Calculated properties

## Cu2CoSnSe4 (I-42m)
r2SCAN+rVV10 results
largest on-site spin moment: 2.292 μ_B

## orthorhombic GdSeO₃Cl (No. 62)
rMS-RPBEl results
largest on-site spin moment: 6.812 μ_B

## CrPS3Te, sheet
PBEsol results
largest on-site spin moment: 2.677 μ_B

## La4Ni3O8 (Fmmm), Cl substituting for O (site 1 of 3), 1 in 16
HISS results
largest on-site spin moment: 0.911 μ_B

## MgMn2O8, W substituting for Mn in a sheet, 1 in 6
r2SCAN+rVV10 results
remark: doubtful: the run may have ended in a false, metastable or unconverged electronic or spin state
largest on-site spin moment: 0.436 μ_B

## EuH2 (Pnma), (010) surface, 7.3 Å film
HSE06 results
largest on-site spin moment: 6.727 μ_B

## tetragonal Mg₃Sc₄Rh (No. 123)
MS0 results
remark: doubtful: a missing or small moment may come from starting with too little spin, or none
largest on-site spin moment: 0.000 μ_B

## monoclinic Mn₂CoS₃O₃ (No. 8)
r2SCAN+rVV10 results
largest on-site spin moment: 2.748 μ_B
mixing enthalpy with respect to C2/m Mn₂CoO₆ and C2/m Mn₂CoS₆: 126.0 meV per atom